Simulation summary

Within r2SCAN+rVV10, MgCd2F6 in P-31m (on the lattice of MgZn2F6) is found to have a theoretical minimum direct band gap of 5.457 eV.
W2Ta2C3 in C2/m was studied in optB86b-vdW (remark: doubtful: it includes the strain energy of another functional's geometry), where its formation enthalpy equals -0.36 eV/atom.
Within PET-OMat-S (machine-learned potential), TiSiS4 in I4_1/amd is found to have a bulk modulus K of 79 GPa.
Within HSE06, AgAlF6 in R-3 (remark: doubtful: a missing or small moment may come from starting with too little spin, or none) is found to have a near-Fermi-level density of states (DOS, window half-width ≈ 0.2 eV) of 0.898 states/eV per atom.
Within rev-vdW-DF2, ZrTa2TiB4 in Pmm2 (remark: doubtful: it includes the strain energy of another functional's geometry) is found to have a formation enthalpy of -0.82 eV/atom.
Al2AuCu9 in P-3m1 was studied in r²SCAN, where its near-Fermi-level density of states (DOS, window half-width ≈ 0.4 eV) equals 0.289 states/eV per atom, its ω_max(Γ) of the simulation cell equals 299.7 cm^-1 and its ΔE_mix vs. Pm-3m AuCu3 and Pm-3m AlCu3 equals 17.07 meV per atom.
Within HSE06, NbRh3 in Pm-3m (-3% biaxial strain in the (111) plane) is found to have a theoretical energy band gap of 0.00 eV.
Within OFR2, MgSc2O4 in Fd-3m is found to have a volume per atom of 11.9 Å3/atom.